Computed values

We ran r2SCAN meta-GGA on Sc₂NbCu [No. 123] and found that its unscreened Drude plasma energy is 4.16 eV, its lowest principal unscreened plasma frequency is 3.74 eV, its first (lowest) plasmon energy is 15.16 eV, its LSPR quality factor −ε′/ε″ (λ = 633 nm) is 0.18, its solar absorptivity of the opaque material is 37 % and its light transmittance τv of a 10 nm layer is 26 %. We ran r2SCAN meta-GGA on Mg₃Zn₄Al₂ [No. 12] and found that its unscreened Drude plasma energy is 7.23 eV, its lowest principal unscreened plasma frequency is 6.75 eV, its first (lowest) plasmon energy is 12.70 eV, its LSPR quality factor −ε′/ε″ (λ = 633 nm) is 0.71, its solar absorptivity of the opaque material is 21 % and its light transmittance τv of a 10 nm layer is 11 %.